DFT results

When a freestanding (101)-oriented Hf0.5Zr0.5O2 thin film 8 cation layers thick, cut from the ferroelectric orthorhombic Pca2_1 phase (polar axis c, Hf and Zr in alternate planes, at +3% biaxial strain, bare) is calculated with PBEsol on r2SCAN+rVV10 geometries (remark: not checked against measurements; includes the effect of the field from its faces' net charge; it may have no barrier to the lower form; only metastable), the excess energy per surface area (mean of both faces, relative to the equally strained crystal) is 1.612 J/m² and the energy relative to the bulk monoclinic (P21/c) phase without strain is 610.9 meV per cation.
We ran one-shot HSE06 on r2SCAN+rVV10 orbitals and geometries on a freestanding (111)-oriented HfO2 thin film 8 cation layers thick, cut from the ferroelectric orthorhombic Pca2_1 phase (polar axis c, bare) (remark: not checked against measurements; includes the effect of the field from its faces' net charge) and found that its excess energy per surface area (mean of both faces, relative to the crystal) is 1.454 J/m² and its energy relative to the bulk monoclinic (P21/c) phase is 326.6 meV per cation.